Simulation summary

r2SCAN+rVV10 gives initially bare tetragonal SrTiO3(001), SrO-ended, after replacing 7.4 O per nm² by S (1.21 nm² cell) (remark: a rebuilt layer, which a real surface needn't reach; from a provisional projection) a mean ICOHP of the intact Ti–O back bonds before modification, for surface Ti bonded to 1 S of the added atoms of -4.44 eV and a back-bond strength as mean ICOHP after modification, intact Ti–O bonds of surface Ti bonded to 1 added S of -4.61 eV.